First-principles data

Task: estimate the r2SCAN result for the (110) surface of tetragonal intermetallic Fe4Pt5 (space group I4/mmm, tetragonal) (slab thickness = 5.7 Å).
Answer: magnetization M 1.70 Bohr magnetons per atom

Q: What does r2SCAN give for monoclinic NiFeZr2Hf2As2 (space group Pm, monoclinic)?
A: The Hf–neighbour distance averaged over the 7 closest atoms is 2.791 angstrom.